Q: What does revPBE give for the (11-20) Al2 Ga1 P3 surface [P3m1, no. 156] (thickness t = 9.7 Å)?
A: The VBM depth below vacuum is 5.44 eV.